Computed values

When the reaction Ge-H* + Zr(NMe2)4 → Ge-NMe2* + ZrH(NMe2)3 (ligand's swap with surface hydrogen) on Ge(100)-(2×1):H, one H per surface dimer atom (surface cell area 1.28 nm²) is calculated with r2SCAN+rVV10, the product-state bond length of the newly formed Ge–N bond is 1.86 Å.